Calculated properties

compound & symmetry & system & functional & result \\
\hline
CaPb2Te3 & Immm & -0.5% uniaxial strain along [010] & r2SCAN & electron effective mass 0.17 electron masses \\
Co$_{2}$Ag$_{3}$Ir$_{3}$ & Amm2 & on the lattice of Co2Ag3Cu3 & PBEsol & density of states within about 0.2 eV of the Fermi level 1.093 states/eV per atom; spin polarisation near the Fermi level -19.19 %; largest spin moment on one atom 1.059 μB \\